DFT results

compound  symmetry  method  energy of formation [eV per atom]  expt.
HfNbC2  P4/mmm  DFT-PBE  -0.82  -
AlSb  F-43m  DFT-r2SCAN  -0.26  formation enthalpy -50.4 kJ/mol (zincblende, 298.15 K)